{"formula": "Bi₂OS₂", "sg": "C2/m", "xc": "r2SCAN+rVV10", "ΔEf [eV per atom]": -0.73}
{"formula": "CaV₂O₂F₈", "sg": "C2/m", "xc": "r2SCAN+rVV10", "ΔEf [eV per atom]": -3.25}
{"formula": "KCr₃O₈", "sg": "C2/m", "xc": "r2SCAN+U", "ΔEf [eV per atom]": -1.95}
{"formula": "SrCaAg2P2", "sg": "P-3m1", "xc": "DFT-r2SCAN", "ΔEf [eV per atom]": -0.87}
{"formula": "CaNiH3BP2O10", "sg": "C2/c", "xc": "r2SCAN+U", "ΔEf [eV per atom]": -2.25}
{"formula": "leiteite ZnAs₂O₄", "xc": "r2SCAN+rVV10", "ΔEf [eV per atom]": -1.44}
{"formula": "MoSBr", "sg": "F-43m", "xc": "DFT-r2SCAN", "ΔEf [eV per atom]": -0.92}
{"formula": "In2SiS3", "sg": "P-1", "xc": "r2SCAN+rVV10", "ΔEf [eV per atom]": -0.57}
{"formula": "β-Cu2V2O7", "sg": "C2/c", "xc": "DFT-r2SCAN", "ΔEf [eV per atom]": -1.89}
{"formula": "ordered YAgSe₁.₅S₀.₅", "sg": "Cm", "xc": "DFT-r2SCAN", "ΔEf [eV per atom]": -1.46}
{"formula": "SrGeS₂", "sg": "Pm", "xc": "DFT-r2SCAN", "ΔEf [eV per atom]": -1.36}
{"formula": "SrCa₅Te₆", "sg": "C2/m", "xc": "r2SCAN+rVV10", "ΔEf [eV per atom]": -1.94}
{"formula": "CuSbAs₂", "sg": "I-42d", "xc": "r2SCAN+rVV10", "ΔEf [eV per atom]": 0.06}
{"formula": "KPb₂Br₅", "sg": "I4/mcm", "xc": "r2SCAN+rVV10", "ΔEf [eV per atom]": -1.30}
{"formula": "Mo₉Se₁₁", "sg": "P6₃/m", "xc": "DFT-r2SCAN", "ΔEf [eV per atom]": -0.57}
{"formula": "TaH", "sg": "Cccm", "xc": "DFT-r2SCAN", "ΔEf [eV per atom]": -0.21}
{"formula": "Gd5Mo2O12", "sg": "P1", "xc": "r2SCAN+U", "ΔEf [eV per atom]": -3.27}
{"formula": "ReTe₂", "sg": "P-1", "xc": "r2SCAN+rVV10", "ΔEf [eV per atom]": -0.11}
{"formula": "KTlO", "sg": "C2/m", "xc": "DFT-r2SCAN", "ΔEf [eV per atom]": -1.10}
{"formula": "La3Ga5SiO14", "sg": "P3", "xc": "DFT-r2SCAN", "ΔEf [eV per atom]": -2.81}
{"formula": "Bi₃Al₅S₁₂", "sg": "Ia-3d", "xc": "DFT-r2SCAN", "ΔEf [eV per atom]": -0.91}
{"formula": "Er₂CuGe₄O₁₂", "sg": "P-1", "xc": "DFT-r2SCAN", "ΔEf [eV per atom]": -2.31}
{"formula": "V3O4F2", "sg": "Pmn21", "xc": "r2SCAN+U", "ΔEf [eV per atom]": -2.71}
{"formula": "pyrochlore Tb₂Sn₂O₇", "xc": "DFT-r2SCAN", "ΔEf [eV per atom]": -2.86}
{"formula": "BaSr2Te3", "sg": "P-3m1", "xc": "r2SCAN+rVV10", "ΔEf [eV per atom]": -2.06}
{"formula": "LiBiF4", "sg": "I41/a", "xc": "DFT-r2SCAN", "ΔEf [eV per atom]": -2.80}
{"formula": "BaCe(CO₃)₂F", "sg": "R-3m", "xc": "r2SCAN+U", "ΔEf [eV per atom]": -2.79}
{"formula": "Bi₂MgO₄", "sg": "C2/m", "xc": "DFT-r2SCAN", "ΔEf [eV per atom]": -1.72}
{"formula": "Cs3Ho2Br9", "sg": "R-3c", "xc": "r2SCAN+rVV10", "ΔEf [eV per atom]": -2.17}
{"formula": "ZnMnTeO₆", "sg": "P-31c", "xc": "r2SCAN+U", "ΔEf [eV per atom]": -1.53}
{"formula": "Sc₃RuC₄", "sg": "C2/m", "xc": "DFT-r2SCAN", "ΔEf [eV per atom]": -0.59}
{"formula": "MnScO3", "sg": "P21/c", "xc": "r2SCAN+U", "ΔEf [eV per atom]": -2.95}